First-principles data

Task: estimate the DFT (r2SCAN) result for Y₃Sc₄N₇ (Cm) (-3% biaxial strain in the (001) plane, other dimensions held).
Answer: average nearest-neighbour interatomic distance 2.227 Å, min. Y–1NN distance 2.243 Å and maximum first-shell bond length around yttrium 2.381 Å